DFT results

gaseous Y(OH)(OEt)2, name: diethoxo(hydroxo)yttrium by ωB97M-V//ωB97X-D3(BJ) → E(cation, optimized) − E(cation, neutral geometry) -0.74 eV, anion relaxation energy (E_relaxed − E_neutral geometry) -0.18 eV
gaseous Pt(OH)(Me-amd), name: (N,N'-dimethylacetamidinato)(hydroxo)platinum by ωB97M-V//ωB97X-D3(BJ) → E(cation, optimized) − E(cation, neutral geometry) -0.30 eV, change in anion energy upon optimization from the neutral structure (anion rearranges) -1.62 eV
gaseous SeMe(OSiMe3), name: methyl(trimethylsiloxo)selenium by ωB97M-V//ωB97X-D3(BJ) → E(cation, optimized) − E(cation, neutral geometry) -0.52 eV